Computed values

Compound, Space group, Theory, Volume [Å³/atom]
AlB2-type niobium diboride, No. 191, "PET-OMATPES (a learned potential that was trained on r2SCAN), at its own relaxed structure and not DFT's", 9.3